First-principles data

- SiGe (R-3m), ε_biax = +2% in the (0001) plane, all other strains zero: SevenNet-l3i5 (machine-learned potential) lowest optical phonon at the zone centre (negative if imaginary) 107.2 cm⁻¹